DFT results

r2SCAN+rVV10 gives orthorhombic CoIr2Zn5 (space group Pbam) a formation energy of -0.16 eV/atom.
DFT (r2SCAN) predicts that orthorhombic Mn4FeIr (space group Amm2) has a formation energy of -0.17 eV/atom.
DFT (r2SCAN) predicts that rhombohedral Fe2Ga2S5 (space group R-3m) has a formation energy of -0.65 eV/atom.
DFT (PBE) predicts that ZrPt3 (space group P63/mmc) has a formation energy of -1.03 eV/atom.